Simulation summary

DFT (r2SCAN) predicts that Sr2Pd2In in C2/c has a calculated band gap of 0.00 eV.